First-principles data

compound, symmetry, theory, theoretical smallest direct gap [eV]
Ce2 Ni1 Pu1 S5, #36, hybrid DFT (HSE06), 0.29